Computed values

[HSE06] Cr2P3 (C2/m): calculated band gap = 0.00 eV
[r2SCAN] KNaCuP (P21/m): electron mass (along b) = 0.13 m_e, electron mass (normal to the ab plane) = 0.78 m_e, electron mass (along a) = 0.95 m_e